DFT results

Task: estimate the DFT-r2SCAN result for MoReO5 (Amm2).
Answer: density 6.72 g/cm³, cohesive energy 5.75 eV/atom and states at Fermi level 0.338 per eV per atom

Q: What does DFT-PBE give for PdPb2 (Fm-3m)?
A: The density is 10.89 g/cm³, the energy above competing phases is 30 meV/atom, the cohesive energy is 3.37 eV/atom and the states at Fermi level is 0.51 per eV per atom.

Q: What does r²SCAN+rVV10 give for rhombohedral tungsten(IV) sulfide?
A: The density is 7.58 g/cm³, the energy above competing phases is -915 meV/atom and the cohesive energy is 5.77 eV/atom.
In experiments on it, the density is 7.73 g/cm³ (3R). In experiments on WS2 (P63/mmc), the cohesive energy is 5.71 eV per atom (heats of formation).

Task: estimate the DFT-r2SCAN result for Na2Pb2O3 (R32).
Answer: density 6.45 g/cm³ and cohesive energy 3.65 eV/atom

Task: estimate the DFT-r2SCAN result for La2AlSiH3 (Pm).
Answer: density 4.93 g/cm³, energy above competing phases 6 meV/atom, cohesive energy 4.01 eV/atom and states at Fermi level 0.11 per eV per atom

Q: What does DFT-r2SCAN give for KTlC4 (P-3m1)?
A: The density is 4.23 g/cm³, the energy above competing phases is -11 meV/atom and the states at Fermi level is 0.21 per eV per atom.

Task: estimate the DFT-r2SCAN result for LiPd2Sb (Fm-3m).
Answer: density 8.97 g/cm³, cohesive energy 3.69 eV/atom and states at Fermi level 0.38 per eV per atom

Task: estimate the r²SCAN+rVV10 result for AsSeI (P21/c).
Answer: density 5.17 g/cm³, energy above competing phases -21 meV/atom and cohesive energy 2.59 eV/atom

Task: estimate the DFT-PBEsol result for BaZnSb2 (P21/m).
Answer: density 6.38 g/cm³ and states at Fermi level 0.09 per eV per atom
In the lab, BaZnSb2 (SrZnBi2 type, I4/mmm) shows a density of 6.12 g/cm³ (single crystal, X-ray density, X-ray diffraction).

Q: What does DFT-r2SCAN give for Ba2Sr3Ge3 (I4cm)?
A: The density is 4.47 g/cm³, the cohesive energy is 3.29 eV/atom and the states at Fermi level is 0.123 per eV per atom.

Q: What does DFT-r2SCAN give for Ba2HfO4 (I4/mmm)?
A: The density is 7.34 g/cm³, the energy above competing phases is -10 meV/atom and the cohesive energy is 6.54 eV/atom.

Q: What does r²SCAN+rVV10 give for ThGeTe (I4/mmm)?
A: The density is 8.83 g/cm³, the cohesive energy is 5.48 eV/atom and the states at Fermi level is 0.20 per eV per atom.
In the lab, ThGeTe (tetragonal) shows a density of 8.97 g/cm³ (powder, X-ray density).

Task: estimate the rev-vdW-DF2 result for LiB3N3Br (P-6).
Answer: density 2.32 g/cm³ and energy above competing phases 45 meV/atom

Task: estimate the DFT-PBEsol result for Cu3Tl2Ga10 (I4/mmm).
Answer: density 7.87 g/cm³ and states at Fermi level 0.33 per eV per atom

Q: What does optB86b-vdW give for La2PI2 (P-3m1)?
A: The density is 5.37 g/cm³, the energy above competing phases is -49 meV/atom and the states at Fermi level is 0.38 per eV per atom.

Q: What does r²SCAN+rVV10 give for KSr2SbTe4 (R-3m)?
A: The density is 4.75 g/cm³, the cohesive energy is 3.39 eV/atom and the states at Fermi level is 0.077 per eV per atom.

Q: What does r²SCAN+rVV10 give for TlGeCl3 (P21/m)?
A: The density is 4.56 g/cm³, the energy above competing phases is -30 meV/atom and the cohesive energy is 3.17 eV/atom.

Task: estimate the DFT-r2SCAN result for Sc2AlSi2 (P4/mbm).
Answer: density 3.32 g/cm³, energy above competing phases -24 meV/atom, cohesive energy 4.93 eV/atom and states at Fermi level 0.30 per eV per atom

Task: estimate the r²SCAN+rVV10 result for Mg3NCl3 (Pm-3m).
Answer: density 2.78 g/cm³ and cohesive energy 3.53 eV/atom

Q: What does DFT-r2SCAN give for VMoSi4 (P4/mmm)?
A: The density is 5.53 g/cm³, the cohesive energy is 5.26 eV/atom and the states at Fermi level is 0.274 per eV per atom.

Task: estimate the r²SCAN+rVV10 result for SrBeSiO4 (I-4).
Answer: density 3.61 g/cm³, energy above competing phases 10 meV/atom and cohesive energy 6.37 eV/atom

Task: estimate the r²SCAN+rVV10 result for potassium metaarsenite (Pbcm).
Answer: density 3.50 g/cm³, energy above competing phases -53 meV/atom and cohesive energy 4.13 eV/atom

Task: estimate the DFT-r2SCAN result for Ba3Sc2O6 (I4/mmm).
Answer: density 5.39 g/cm³, energy above competing phases -11 meV/atom and cohesive energy 6.16 eV/atom

Task: estimate the DFT-r2SCAN result for LaNiH4 (Cmcm).
Answer: density 5.87 g/cm³, energy above competing phases -11 meV/atom, cohesive energy 3.54 eV/atom and states at Fermi level 0.17 per eV per atom

Q: What does DFT-r2SCAN give for ordered Ga1.5Al0.5O3 (R3)?
A: The density is 5.90 g/cm³, the energy above competing phases is 18 meV/atom and the cohesive energy is 5.29 eV/atom.

Task: estimate the DFT-r2SCAN result for CuAuS (Fd-3m).
Answer: density 7.17 g/cm³, energy above competing phases 122 meV/atom and cohesive energy 3.49 eV/atom

Task: estimate the DFT-r2SCAN result for Ti36Al20N21 (P3m1).
Answer: density 4.29 g/cm³, energy above competing phases 23 meV/atom, cohesive energy 5.74 eV/atom and states at Fermi level 0.42 per eV per atom

Q: What does rev-vdW-DF2 give for ordered Sn0.5Ge0.5F2 (P21)?
A: The density is 4.30 g/cm³.

Q: What does DFT-r2SCAN give for ordered ZnSe0.5S1.5 (P21)?
A: The density is 4.60 g/cm³, the energy above competing phases is 177 meV/atom and the cohesive energy is 2.87 eV/atom.

Task: estimate the DFT-r2SCAN result for LiIr2Zn (P-6m2).
Answer: density 13.89 g/cm³, cohesive energy 4.49 eV/atom and states at Fermi level 0.833 per eV per atom

Task: estimate the DFT-r2SCAN result for lutetium oxide iodide (P4/nmm).
Answer: density 7.40 g/cm³ and energy above competing phases 7 meV/atom

Q: What does r²SCAN+rVV10 give for CaLa2GeCl4 (R-3m)?
A: The density is 4.06 g/cm³, the energy above competing phases is 19 meV/atom and the cohesive energy is 4.79 eV/atom.